First-principles data

[DFT (r2SCAN)] As substituting for Si at the coincidence interface of tetragonal MoSi₂(110) with O-terminated α-quartz SiO₂(0001), substituting for Si 1.8 Å from the interface plane, one solute atom per 1.59 nm², matched at 9:7 surface cells, rotated by 19°, SiO₂ strained by 4.4% and 4% (remark: not checked against measurements; an idealized interface, with no sites tried inside the SiO2; the partner has distorted): E_seg relative to a substitutional site in bulk MoSi₂ (negative if bound) = -0.85 eV
[DFT (r2SCAN)] Mo-site Si at the commensurate MoSi₂(110)/TaN(0001) heterointerface, with tetragonal MoSi₂ and N-terminated TaN of WC type, antisite substitution at the most open Mo site, coverage one antisite per 0.71 nm², 4:9 surface-cell coincidence, twist 0.1°, TaN strained 2.8%/2.5% (remark: not checked against measurements; an idealized interface, with no sites tried inside the TaN): E_seg relative to a substitutional site in bulk MoSi₂ (negative if bound) = -3.75 eV